First-principles data

| crystal | space group | case | method | result |
|---|---|---|---|---|
| Pd5Zn5Sb | P3m1 | spin-orbit: if heavy | the Boltzmann equation for a metal (on r2SCAN's electron-phonon coupling, with PBEsol's spin-orbit correction) | phonon contribution to the electrical resistivity at room temperature at the r2SCAN level, with any spin-orbit coupling (SOC) correction included 15.73 micro-ohm cm; r2SCAN electron-phonon resistivity at room temperature in the lowest-resistivity direction, including any SOC correction 13.86 micro-ohm cm; resistivity anisotropy ρ_max/ρ_min (r2SCAN, with any spin-orbit correction) 1.56; electron λ_mfp (300 K, r2SCAN, any SOC correction applied) 11.0 nm; τ_Drude(300 K) 12.0 fs; r2SCAN resistivity of a square wire of width 8 nm at room temperature, including any spin-orbit correction 26.9 micro-ohm cm |
| Nb3Re4Al2 | I4/mmm | spin-orbit: if heavy | the Boltzmann equation for a metal (on r2SCAN's electron-phonon coupling, with PBEsol's spin-orbit correction) | phonon contribution to the electrical resistivity at room temperature at the r2SCAN level, with any spin-orbit coupling (SOC) correction included 33.51 micro-ohm cm; r2SCAN electron-phonon resistivity at room temperature in the lowest-resistivity direction, including any SOC correction 25.35 micro-ohm cm; resistivity anisotropy ρ_max/ρ_min (r2SCAN, with any spin-orbit correction) 3.70; electron λ_mfp (300 K, r2SCAN, any SOC correction applied) 6.8 nm; τ_Drude(300 K) 13.2 fs; r2SCAN resistivity of a square wire of width 8 nm at room temperature, including any spin-orbit correction 40.8 micro-ohm cm |
| Li1 Rh4 Ru7 | P-6m2, hexagonal | spin-orbit: if heavy | phonons alone in r2SCAN, at 300 K | phonon contribution to the electrical resistivity at room temperature at the r2SCAN level, with any spin-orbit coupling (SOC) correction included 10.80 micro-ohm cm; electron λ_mfp (300 K, r2SCAN, any SOC correction applied) 6.5 nm |
| chromium diboride | P63/mmc, hexagonal | spin-orbit: if heavy | phonons alone in r2SCAN, at 300 K | phonon contribution to the electrical resistivity at room temperature at the r2SCAN level, with any spin-orbit coupling (SOC) correction included 20.23 micro-ohm cm; electron λ_mfp (300 K, r2SCAN, any SOC correction applied) 17.8 nm |
| As1 Lu4 Se2 Si1 | I-4m2, tetragonal | spin-orbit: if heavy | the Boltzmann equation for a metal (on r2SCAN's electron-phonon coupling, with PBEsol's spin-orbit correction) | phonon contribution to the electrical resistivity at room temperature at the r2SCAN level, with any spin-orbit coupling (SOC) correction included 18.21 micro-ohm cm; r2SCAN electron-phonon resistivity at room temperature in the lowest-resistivity direction, including any SOC correction 16.81 micro-ohm cm; resistivity anisotropy ρ_max/ρ_min (r2SCAN, with any spin-orbit correction) 1.30; electron λ_mfp (300 K, r2SCAN, any SOC correction applied) 14.7 nm; electron transport relaxation time τtr at room temperature (Drude model, r2SCAN, incl. any SOC correction) 18.4 fs; r2SCAN resistivity of a square wire of width 8 nm at room temperature, including any spin-orbit correction 34.1 micro-ohm cm |